* OH-terminated a-SiO2, 4.1 OH/nm², etch step (*O)2SiF2 + HCl(g) + H2O(g) → (*O)SiClF2 + *OH + H2O(g) (HCl breaking the Si-O back bond, with H2O as the proton's relay; once the site has reacted with 1 HF), at a site where one Si atom starts bonded to F at 1.57, F at 1.58, O at 1.59, O at 1.61 Å, 1.45 nm² cell: rev-vdW-DF2//r2SCAN+rVV10 (remark: not checked against measurements; one patch of a glass that a learned potential made; one site of one small amorphous model; the surface is metastable, as it has a lower form) combined adsorption energy of the two reactant molecules before reaction (negative = exothermic) -1.17 eV, ΔE_rxn (separated reactants → separated products) -0.03 eV, most favorable ΔE_r among the sites examined, with reactants and products both at infinite separation -0.11 eV, ΔE_rxn (separated reactants → adsorbed products, before desorption) -0.48 eV, energy to desorb the gaseous product 0.44 eV
* hydrogen-terminated 4H-SiC(0001) with one Si-H bond per top-layer Si atom, etch step (*C)3SiH + HF(g) + HF(g) → (*C)3SiF + HF(g) + H2(g) (HF replacing H, with a second HF as the proton's relay), 0.98 nm² cell: HSE06-D3(BJ)//r2SCAN+rVV10 with a CCSD(T) cluster correction (remark: not checked against measurements; on the hexagonally stacked one of this polytype's two terraces) combined adsorption energy E_ads of both molecules in the pre-reaction complex (negative if favourable) -0.37 eV, ΔE (separated reactants → separated products) -1.28 eV, ΔE (separated reactants → adsorbed products) -1.54 eV, E(both gaseous products desorbed) − E(both adsorbed) 0.26 eV
* hydrogen-terminated silicon (110) with one Si-H bond per top-layer atom, etch step (*Si)SiF3 + HF(g) + NH3(g) → *SiH + NH3(g) + SiF4(g) (HF breaking the last Si-Si back bond, with NH3 as the proton's relay; once the site has reacted with 2 HF), 1.25 nm² cell: r2SCAN+rVV10 (remark: not checked against measurements) combined adsorption energy E_ads of both molecules in the pre-reaction complex (negative if favourable) -0.96 eV
* NH2/OH/NH-terminated a-Si2N2O (1.7, 3.4 and 3.4 groups/nm², respectively), etch step (*NH)2(*O)SiF + HF(g) + H2O(g) → (*NH)(*O)SiF2 + *NH2 + H2O(g) (HF breaking the Si-N back bond, with H2O as the proton's relay), at the Si that starts bonded to F at 1.59, O at 1.64, N at 1.69 and N at 1.71 Å, whose 1.71 Å bond breaks, 1.18 nm² cell: HSE06-D3(BJ)//r2SCAN+rVV10 (remark: not checked against measurements; one patch of a glass that a learned potential made; one site of one small amorphous model; the surface is metastable, as it has a lower form) combined adsorption energy E_ads of both molecules in the pre-reaction complex (negative if favourable) -1.15 eV
* β-Si3N4(0001) with 6.0 NH2 and 6.0 NH per nm², etch step (*N)2(*NH)Ge(NH2) + HF(g) + H2O(g) → (*N)2(*NH)GeF + H2O(g) + NH3(g) (HF replacing NH2, with H2O as the proton's relay; Ge in place of the reacting Si atom), 1.50 nm² cell: r2SCAN+rVV10 (remark: not checked against measurements) combined adsorption energy E_ads of both molecules in the pre-reaction complex (negative if favourable) -1.40 eV, ΔE (separated reactants → separated products) -0.65 eV, ΔE (separated reactants → adsorbed products) -1.45 eV, E(both gaseous products desorbed) − E(both adsorbed) 0.80 eV
* AlN(10-10) surface with one terminal Al-F bond per top-layer Al and one terminal N-H bond per top-layer N, etch step *AlF + *NH + HF(g) + HF(g) → *AlF-F + *NH-H + HF(g) (HF splitting its H-F bond over AlF and NH, with a second HF as the proton's relay), 0.93 nm² cell: rev-vdW-DF2//r2SCAN+rVV10 (remark: not checked against measurements) combined adsorption energy E_ads of both molecules in the pre-reaction complex (negative if favourable) -0.90 eV, ΔE (separated reactants → separated products) 1.29 eV, rxn energy (sep. reactants → sep. products, best site found) 0.99 eV, ΔE (separated reactants → adsorbed products) 0.73 eV
* amorphous HfO2 with 6.7 F per nm², etch step *HfF5 + *O + HF(g) + HF(g) → *HfF5-F + *O-H + HF(g) (HF splitting its H-F bond over HfF5 and O, with a second HF as the proton's relay), at a site where one Hf atom starts bonded to F at 1.89, F at 2.06, F at 2.09, F at 2.15, F at 2.16, O at 1.96 Å, 1.19 nm² cell: HSE06-D3(BJ)//r2SCAN+rVV10 (remark: not checked against measurements; one patch of a glass that a learned potential made; one site of one small amorphous model; the surface is metastable, as it has a lower form) combined adsorption energy of the two reactant molecules before reaction (negative = exothermic) -1.31 eV, ΔE_rxn (separated reactants → separated products) -0.41 eV, most favorable ΔE_r among the sites examined, with reactants and products both at infinite separation -0.72 eV, ΔE_rxn (separated reactants → adsorbed products, before desorption) -1.32 eV
* (2×1)-reconstructed Si0.5Ge0.5(100) surface with each dimer atom terminated by one hydrogen atom, etch step (*Ge)(*GeH)(*Si)SiF + HF(g) + H2O(g) → (*GeH)(*Si)SiF2 + *GeH + H2O(g) (HF breaking the Si-Ge back bond, with H2O as the proton's relay), at the Si that starts bonded to F at 1.61, Si at 2.36, Ge at 2.39 and Ge at 2.46 Å, whose 2.39 Å bond breaks, 1.22 nm² cell: RPBE//r2SCAN+rVV10 (remark: not checked against measurements; one random arrangement of the alloy) combined adsorption energy E_ads of both molecules in the pre-reaction complex (negative if favourable) -0.26 eV, ΔE (separated reactants → separated products) -0.17 eV, ΔE (separated reactants → adsorbed products) -0.10 eV, E_des of the gaseous product -0.07 eV
* GaN(10-10), with one OH on each top Ga and one H on each top N, etch step *Ga + *OH + HF(g) + H2O(g) → *Ga-F + H2O(g) + H2O(g) (HF turning OH into H2O, with H2O as the proton's relay), 0.99 nm² cell: rev-vdW-DF2//r2SCAN+rVV10 (remark: not checked against measurements) combined adsorption energy E_ads of both molecules in the pre-reaction complex (negative if favourable) -1.24 eV, ΔE (separated reactants → separated products) -0.23 eV, rxn energy (sep. reactants → sep. products, best site found) -0.23 eV, ΔE (separated reactants → adsorbed products) -1.21 eV, E(both gaseous products desorbed) − E(both adsorbed) 0.99 eV
* OH-terminated a-Al2O3, 7.2 OH/nm², etch step *Al + *OH + HCl(g) + H2O(g) → *Al-Cl + H2O(g) + H2O(g) (HCl turning OH into H2O, with H2O as the proton's relay), 1.11 nm² cell: ωB97M-V//r2SCAN+rVV10 (remark: not checked against measurements; one patch of a glass that a learned potential made; the surface is metastable, as it has a lower form) combined adsorption energy of the two reactant molecules before reaction (negative = exothermic) -1.27 eV
* hydrogen-terminated germanium (110) with one Ge-H bond per top-layer atom, etch step (*Ge)(*GeH)2GeH + HF(g) + H2O(g) → (*Ge)(*GeH)GeHF + *GeH2 + H2O(g) (HF breaking the Ge-Ge chain bond, with H2O as the proton's relay), 1.36 nm² cell: HSE06-D3(BJ)//r2SCAN+rVV10 (remark: not checked against measurements) combined adsorption energy E_ads of both molecules in the pre-reaction complex (negative if favourable) -0.66 eV, ΔE (separated reactants → separated products) 0.70 eV, ΔE (separated reactants → adsorbed products) 0.43 eV, E_des of the gaseous product 0.27 eV
* m-ZrO2(-111) fluorinated to 18.0 F per nm², etch step *ZrF5 + *O + HF(g) + H2O(g) → *ZrF5-F + *O-H + H2O(g) (HF splitting its H-F bond over ZrF5 and O, with H2O as the proton's relay), 1.33 nm² cell: RPBE//r2SCAN+rVV10 (remark: not checked against measurements; the surface is metastable, as it has a lower form) combined adsorption energy of the two reactant molecules before reaction (negative = exothermic) -0.69 eV
* hydroxylated tetragonal SrTiO3(001), SrO-ended, with 3.3 OH that bridge two Sr and 3.3 lattice OH per nm², etch step *Sr + *OH + HF(g) + NH3(g) → *Sr-F + H2O(g) + NH3(g) (HF turning OH into H2O, with NH3 as the proton's relay, with its F going to Sr), 1.21 nm² cell: RPBE//r2SCAN+rVV10 (remark: not checked against measurements; the surface is metastable, as it has a lower form) combined adsorption energy of the two reactant molecules before reaction (negative = exothermic) -0.70 eV, ΔE_rxn (separated reactants → separated products) -0.82 eV, ΔE_rxn (separated reactants → adsorbed products, before desorption) -1.36 eV, E_des,total (both gaseous products) 0.54 eV